DFT results

HSE06 with spin-orbit coupling where it matters, averaged at 300 K, over all directions predicts that Al1 Ge1 O3 (P-31m) has an average hole effective mass (HSE06) of 0.71 m0.
HSE06 with spin-orbit coupling where it matters, averaged at 300 K, over all directions gives sulvanite Cu3NbTe4 (P-43m) an average hole effective mass (HSE06) of 0.46 m0.
HSE06 with spin-orbit coupling where it matters, averaged at 300 K, over all directions predicts that Cu2 Se2 Si1 Te2 Zn1 (C2) has an average hole effective mass (HSE06) of 0.52 m0.
HSE06 with spin-orbit coupling where it matters, averaged at 300 K, over all directions predicts that Ag2 Ba1 S4 Sn1 (I222) has an average hole effective mass (HSE06) of 0.46 m0.
HSE06 with spin-orbit coupling where it matters, averaged at 300 K, over all directions gives chalcopyrite magnesium silicon phosphide an average hole effective mass (HSE06) of 0.48 m0.
HSE06 with spin-orbit coupling where it matters, averaged at 300 K, over all directions predicts that Ag3Ge5P6 (I-43m) has an average hole effective mass (HSE06) of 0.67 m0.
HSE06 with spin-orbit coupling where it matters, averaged at 300 K, over all directions predicts that Cd5 S4 Te1 (I-4) (carriers: holes) has an average hole effective mass (HSE06) of 1.02 m0.
HSE06 with spin-orbit coupling where it matters, averaged at 300 K, over all directions gives Al1 Cu2 In1 S3 Se1 (P1) an average hole effective mass (HSE06) of 0.97 m0.